Computed values

* LiBaCeTe3 [Cmcm]: r2SCAN+rVV10 Ba quadrupolar coupling magnitude 20.0 MHz, highest NQR transition frequency for Ba 10.2 MHz
* As1 K1 Mg1 Te3 [P21/m]: r2SCAN+rVV10 Mg quadrupolar coupling magnitude 2.08 MHz, highest NQR transition frequency for Mg 0.559 MHz, EFG tensor eigenvalue V_zz for As -7.64 ×10²¹ V/m², (V_xx − V_yy)/V_zz at the As site 0.36, As quadrupolar coupling magnitude 57.4 MHz, highest NQR transition frequency for As 29.3 MHz